Hf2TiS4Se2, neutral S vacancy (next to 3 Hf) in a sheet, 27-atom cell, from the pure elements by optPBE-vdW (remark: doubtful: it includes the strain energy of another functional's geometry) → energy of formation 3.1 eV
ZrNb<sub>2</sub>WN<sub>4</sub> (P3m1, trigonal), (11-20) slab, t<sub>film</sub> = 7.4 Å by r²SCAN → average nearest-neighbour interatomic distance 2.091 Å, distance between the top and bottom atomic planes of the slab 6.148 Å, minimum atomic pair distance r<sub>min</sub> 1.987 Å
Sr<sub>2</sub>CuF<sub>6</sub> (Cmce, orthorhombic), neutral Cu vacancy (V<sub>Cu</sub>), 36-atom supercell, referenced to the pure elements by SevenNet-0 (machine-learned potential) → energy of formation 3.7 eV
Sr<sub>2</sub>CaCr<sub>3</sub>Ni<sub>3</sub>P<sub>6</sub> (F222, orthorhombic) by MACE-MPA-0 (machine-learned potential) → bulk modulus B 66 GPa
HfTi3Ta4Cr4 (P2/m) by HSE06 → formation energy per atom 0.4 eV per atom
ErMn<sub>2</sub>Si<sub>2</sub> (I4/mmm, tetragonal) by GGA-PBEsol → magnetic moment 1.2 μ_B/atom
HfMn<sub>5</sub>O<sub>6</sub> (P-6, hexagonal) by r²SCAN (remark: not the ground state) → DOS within ~0.4 eV of E<sub>F</sub> 0.265 states/eV per atom, spin polarization ratio near the Fermi energy -89.57 %, highest spin magnetic moment among all atomic sites 4.397 Bohr magnetons, HfO–MnO mixing energy (P-62m endmembers as reference) -116.3 meV/atom
LiSrCuF<sub>6</sub> (P312, trigonal), Cl atom occupying a F lattice site (Cl<sub>F</sub>), on 1 of 18 sublattice sites by LDA+U → total spin magnetic moment of the cell 4 Bohr magnetons, highest spin magnetic moment among all atomic sites 1.107 Bohr magnetons
V3Cr2Al2 (R-3m), neutral Al-on-V antisite (next to 6 Al, 4 Cr and 4 V), 28-atom cell, from the pure elements by rVV10 (remark: doubtful: it includes the strain energy of another functional's geometry) → energy of formation -0.1 eV
FrMnBr<sub>3</sub> (P6<sub>3</sub>/mmc, hexagonal), neutral Br vacancy (V<sub>Br</sub>), 30 atoms/cell by r²SCAN (remark: not the ground state) → average outward displacement of the defect's nearest neighbors 0.327 Å, maximum host-atom displacement 0.329 Å
MgVRu<sub>2</sub> (P4/mmm, tetragonal), (110) slab, t<sub>film</sub> = 8.4 Å by r²SCAN → specific surface energy 2.4 J m⁻²
Ga<sub>7</sub>P<sub>4</sub>As<sub>2</sub>Sb (Cm, monoclinic), neutral Ga vacancy (V<sub>Ga</sub>) (site 7 of 7), 42 atoms/cell by GGA-PBEsol (remark: doubtful) → total spin magnetic moment of the cell 0.250 Bohr magnetons, highest spin magnetic moment among all atomic sites 0.047 Bohr magnetons